DFT results

Crystal, Space group, Functional, Volume [Å3/atom]
chromium vanadium hafnium nitride CrVHfN₃, #107, MACE-MPA-0 (machine-learned potential), 10
HgAlInS₂Se₂, #5, SevenNet-l3i5 (machine-learned potential), 27